Na2SSe (space group P-6m2)
functional: HSE06
calculated VBM–CBM gap: 1.77 eV

magnesium rhodium arsenide Mg3Rh3As (space group R-3m)
functional: r²SCAN
calculated VBM–CBM gap: 0.00 eV

intermetallic SrCoGa (space group C2/m)
functional: r²SCAN
calculated VBM–CBM gap: 0.00 eV

CaW3O9 (space group P21/m)
functional: r2SCAN+U
calculated VBM–CBM gap: 0.00 eV